substrate-free Hf₀.₅Zr₀.₅O₂ film 8 cation layers thick, cut parallel to the (110) plane of the monoclinic P21/c crystal, alternating Hf/Zr layers, coverage of 3 HCl per 38 Å² surface cell on each side; r2SCAN+rVV10 (remark: the same calculation in HSE06 missed its lab check; sensitive to the arrangement of H; the k-mesh can miss a band edge); ionisation energy (from the bulk band edge, face with the higher vacuum level): 8.89 eV; ionisation energy (from the bulk band edge, face with the lower vacuum level): 8.76 eV